| Crystal | Symmetry | Case | Theory | Remark | Result |
|---|---|---|---|---|---|
| 4H-silicon carbide | - | Cl_{C}–B_{C} center, 4H, Q = -2, C–Si bonds of 1.88–1.90 Å (4 bonds) at one C site and 1.89 Å (4 bonds) at the other | r2SCAN | such values missed their lab check; the frozen core may make Si's shifts 10 to 20% too large | initial-state ΔBE(Si 2p) vs. defect-free crystal (single atom at r = 1.3 Å from defect center) -0.42 eV; initial-state Si 2p ΔBE referenced to the defect-free host (1 atom, distance to defect center 2.5 Å, algebraic minimum over 2 nonequivalent sites at that distance) -1.22 eV; Si 2p BE shift vs. defect-free bulk in the initial-state approximation (single atom 2.5 Å from the defect centre, higher-valued of 2 environments at this distance) -1.06 eV; initial-state ΔBE(Si 2p) vs. defect-free crystal (single atom at r = 2.7 Å from defect center) 0.34 eV; initial-state ΔBE(Si 2p) vs. defect-free crystal (single atom at r = 3.0 Å from defect center) -1.21 eV; initial-state ΔBE(Si 2p) vs. defect-free crystal (single atom at r = 3.3 Å from defect center) -1.04 eV |
| first transition state in the aqueous cleavage of the Ti-N bond of Ti(OH)3-NHTi(OH)3 (a cluster model of the oxidised surface of a nitride of Ti) by HF with H3O⁺ | - | 3 further explicit waters, etchant at 1 mol/L, its parts already together, a path on which the metal first binds the new group; at this point: Ti-F forms | B3LYP-D4/C-PCM | - | magnitude of the imaginary frequency ν‡ 88 1/cm |
| wurtzite gallium nitride | - | Be_{i}–Li_{Ga} center, charge +1, spin 1/2, about Cs symmetry, nucleus: Ga with 4 N at 1.94 to 1.95 Å, 3.49 Å from the atom with the most spin | HSE06 | the isotropic part lacks core polarization | A_iso(⁶⁹Ga) -11.6 MHz; Ga-69 dipolar hyperfine constant A_dip (A∥ = A_iso + 2A_dip) 0.49 MHz |
| aqueous [TiO(C9H6NO)(OH)3]²⁻ ion | - | distorted octahedral, singlet, ligand bound by 1 phenolic O and 1 ring N; ligand, in any protonation state: 8-hydroxyquinolinate | B3LYP-D4/C-PCM with no outer waters | - | distance from the most positive H to its bonded O atom 0.967 Å; zero-point energy (ZPE) 445.6 kJ/mol; co-ordination number of the titanium centre 6 |
| the reaction Rh(EtCp)(cod)* → Rh(EtCp)* + cod* on Rh(111) precovered with 5.7 CO per nm² | - | 1.57 nm² cell, cod: 1,5-cyclooctadiene | optB88-vdW//rev-vdW-DF2 | the same calculation in rev-vdW-DF2 missed its lab check on clean surfaces' barriers; the barrier may be too high, as the path starts above the reactants' lowest state; DFT didn't follow the whole path | energy barrier for the surface reaction from the adsorbed initial state 1.82 eV |
| Pd2Si (palladium silicide) | P-62m, hexagonal | vacancy-assisted Cd migration, substitutional on the Pd site, paired with V_Pd | optB86b-vdW on r²SCAN geometries | not checked against measurements; activation energies built on it missed their lab check | migration energy in the (001) plane 1.29 eV; Em (3D), upper bound 1.47 eV; E_saddle,max (solute hops) − E_min (solute–vacancy pair) 0.31 eV |
| layered Ruddlesden-Popper perovskite Ba3Hf2O7 | - | (001) film at -2% biaxial strain, space group Ccce, the ideal Ruddlesden-Popper cell's axes a ≤ b | PBEsol on r²SCAN+rVV10 geometries | not checked against measurements; its symmetry isn't settled | mean Ba Born charge Z* parallel to a 2.67 e; mean Born charge of barium in the b direction 2.67 e; average dynamical effective charge of barium in the c direction 2.87 e; mean Hf Born charge Z* parallel to a 5.89 e; mean Born charge of hafnium in the b direction 5.89 e; average dynamical effective charge of hafnium in the c direction 5.20 e |
| HfZrO4 (HZO) | Pc, monoclinic | Mg_{Hf}–La_{Hf} center, polar orthorhombic phase, Hf and Zr in alternate (001) planes, charge 0, spin 1/2, about C1 symmetry, nucleus: O with 2 Zr at 2.03 to 2.04 Å and 1 La at 2.36 Å, 2.61 Å from the atom with the most spin | PBEsol on HSE06 geometries | a lower, rearranged state exists | ¹⁷O A_iso -5.00 MHz; axial component of the ¹⁷O hyperfine tensor, (A∥ − A_iso)/2 -7.58 MHz; ¹⁷O NQCC 0.81 MHz; atomic spin population (Voronoi partitioning) 0.047 electrons |
| pristine aluminum (111) substrate | - | O atom (in C12H10Co2O6; bonded to C; one of 4 alike) of reacted dicobalt hexacarbonyl tert-butylacetylene (rearranged), coverage 0.91 × 10¹⁴ cm⁻² | r²SCAN on r²SCAN+rVV10 geometries | other products may be lower | Bader effective charge of oxygen in the ground state -1.17 e; Bader atomic charge q(O) in the core-hole final state, hole charge counted -0.73 e; extra electrons in the adsorbate's Bader volumes with the core hole relative to the ground state (overestimate of charge transfer) 0.75; full span of initial-state O 1s XPS shifts within the set of like atoms (highest − lowest) 0.18 eV |
| amorphous InGaZnO4 of low density (4.75 g/cm³) | - | In atom (with a share of the trapped electrons; neighbours O at 2.11, 2.13 and 2.13 Å; nearest metal Ga at 2.63 Å; 1.46 Å from the defect) at an O vacancy (charge 0; the missing O was bonded to 2 In and 1 Ga; nearest metals In at 1.5 Å, Ga at 1.7 Å, Zn at 2.5 Å, In at 2.7 Å and Ga at 3.0 Å) | HSE06 on r²SCAN geometries | such values missed their lab check, which had only other elements; a learned potential made the glass; includes a lasting rearrangement of the glass | QCC C_Q for In-115 -284 MHz; quadrupolar asymmetry 0.77 |
| amorphous 2:1:3 indium-gallium-zinc oxide | - | O atom (bonded to 4 In at 2.08 to 2.40 Å), quenched sample no. 6, free of defects | r²SCAN with semicore states | such values missed their lab check; a learned potential made the glass | ¹⁷O C_Q -2.35 MHz |
| atomic I adsorbed on Si-terminated CoSi2(111) precovered with 6.3 CH2CHCH2 per nm² | - | 1.12 nm² cell | r²SCAN+rVV10//rev-vdW-DF2 | the same calculation in rev-vdW-DF2 missed its lab check on clean surfaces; the surface itself rearranges; the layer rearranges into a higher form than its reference, and a lower one may exist; the search may have missed a lower arrangement of the layer | adsorption energy (negative values indicate binding) -1.63 eV; weakening of adsorption relative to the clean surface (positive if weaker) 1.01 eV |
| an extra Ni atom in organosilicate glass (SiCOH) with one methyl group to each Si | - | charge +1, mean over cells | r2SCAN | not checked against measurements; the glass is a bond-switching model | migration energy barrier to a distance of 10 Å, referenced to the lowest site 1.00 eV |
| F-Ge(110) surface with each top Ge atom singly terminated | - | etch step (*Ge)GeF3 + HF(g) → *GeH + GeF4(g) (HF breaking the last Ge-Ge back bond; once the site has reacted with 2 F2), periodic slab with a lateral area of 1.36 nm² | HSE06-D3(BJ)//r²SCAN+rVV10 with a ωB97M-V cluster correction | not checked against measurements; may include the relief of strain in an etched pit; other bonds change too | net energy change from isolated reactants to isolated products -0.26 eV; reaction energy ΔEr (free reactants to adsorbed products, desorption excluded) -0.61 eV; E_des of the gaseous product 0.35 eV |
| Si-C bond oxidation by H2SO5(aq) (low-k organosilicate, cluster model Si(OH)2F-CH3) | - | 3 more explicit waters, c(etchant) = 1 mol/L, etchant preassembled, oxidation in multiple steps | ωB97M-V/SMD//B3LYP-D4 | this method missed its lab check; in ωB97M-V/SMD it lies below a neighboring minimum, so is no barrier from that side | Gibbs free energy of the first transition state (Si-O bond formation and 2 H transfers) relative to the separated reactants at 25 °C 60.8 kJ/mol |
| chlorine–oxygen-vacancy complex in the vicinity of the Si(001)–Al2O3 interface | - | 0.2 Å inside the amorphous Al2O3 layer from interface 1, the top (001) Si face | HSE06 | one site in one model | total spin magnetisation in charge state +1 0.00 Bohr magnetons; d(Cl–Si), shortest bond of the Cl atom, q = +1 2.168 Å; intrinsic atomic orbital (IAO) partial charge of Cl in charge state +1 -0.18 e |
| shorted Ga0.67Sc0.33N thin-film capacitor (wurtzite structure, (0001) orientation) with ZrB2(0001) electrodes terminated by zirconium | - | 8-cation-plane film, minority cations ordered in zigzag chains, AlB2-prototype ZrB2 strained to the film's in-plane lattice, single domain | HSE06 band edges on the r²SCAN+rVV10 line-up | this method missed its lab check; an interface reacted; carriers spilled into the film in r2SCAN+rVV10, so barriers and fields reflect a pinned band edge, not the interface | Schottky barrier for electrons ΦBn (P away from the contact) 0.04 eV; n-type Schottky barrier with polarisation pointing towards the interface 2.04 eV; p-type Schottky barrier with polarisation pointing away from the interface 4.28 eV; p-type SBH (polarization into the interface) 2.28 eV |
| Al4Sb3As | P-43m, cubic | Hf_{Al} center, ordered phase of the alloy, optimal growth conditions for incorporation, chemical potentials of -1.61 eV (Hf) and -0.48 eV (Al) relative to their elemental references | r²SCAN+rVV10 with HSE06 band edges + a polaron self-interaction correction | not checked against measurements | charge-state 0 formation energy (EF at the VB maximum) 2.64 eV |
| alpha-quartz silica | P3221, trigonal | Na_{i}–N_{O} center, charge -1, spin 1/2, about C1 symmetry, nucleus: O with 2 Si at 1.60 to 1.66 Å, 1.66 Å from the atom with the most spin | r²SCAN on HSE06 geometries | this charge is never the stable one; in a test radical the isotropic part was over 25% off the all-electron value | ¹⁷O A_iso -32.8 MHz; axial component of the ¹⁷O hyperfine tensor, (A∥ − A_iso)/2 -4.16 MHz |
| Zn7MgSe8 | F-43m, cubic | Re_{Zn} center, ordered alloy, 4-fold Se-coordinated 4b site, mean host bond length 2.47 Å, pure-element chemical potentials | HSE06 | a hybrid suits this metal reservoir poorly; not checked against measurements | E_form (EF at midgap) 4.28 eV; equilibrium charge state for a mid-gap Fermi level 1 e; charge-state +3 formation energy (EF at the VB maximum) 2.44 eV; charge-state +2 formation energy (EF at the VB maximum) 2.49 eV; charge-state +1 formation energy (EF at the VB maximum) 3.03 eV; charge-state 0 formation energy (EF at the VB maximum) 4.51 eV |
| AlP (F-43m) with Sn on 3.12% of the Al sites (7.6×10²⁰ cm⁻³) | - | periodic array of neutral dopants, at the undoped r2SCAN lattice, no spin-orbit coupling | TASK on r²SCAN geometries | the same calculation in HSE06 missed its lab check | Fermi level with the valence band maximum set to zero 2.788 eV; optical (conductivity) effective mass of electrons 0.460 m_e; plasma energy Ep without background dielectric screening 1.51 eV |
| amorphous oxide of In and Ga in the atomic ratio 1:5 | - | O atom (bonded to 3 Ga; 3.19 Å from the defect) at an O vacancy holding one H (charge +1; as H on metal; the missing O was bonded to 1 In and 2 Ga; nearest metals Ga at 1.6 Å, In at 2.3 Å, Ga at 2.7 Å, Ga at 2.9 Å and Ga at 3.2 Å) | LAK on r²SCAN geometries | such values missed their lab check; a learned potential made the glass; includes a lasting rearrangement of the glass | ¹⁷O C_Q 3.71 MHz |
| (0001) surface of β-Si3N4 bearing 6.0 NH2 and 6.0 NH per square nanometer | - | band of the C-C stretch of CH bonded to two C and Ru (the lower in wavenumber of 2 such; one mode per cell) at the reacting site after the step N-H* + RuCp2 → N-Ru(C5H5)* + CpH, lateral cell size 1.5 nm² | PBEsol | such values missed their lab check in r2SCAN+rVV10; the product may have lower forms | harmonic wavenumber 1104 1/cm |
| amorphous 3:1:1 indium-gallium-zinc oxide | - | In atom (bonded to 6 O; to 5 O without the defect; 3.03 Å from the defect) at an O vacancy (charge +2; the missing O was bonded to 3 In; nearest metals In at 2.4 Å, In at 2.5 Å, In at 3.0 Å, Zn at 3.1 Å and In at 3.2 Å) | r2SCAN | such values missed their lab check, which had only other elements; a learned potential made the glass | QCC C_Q for In-115 -133 MHz; quadrupolar asymmetry 0.64 |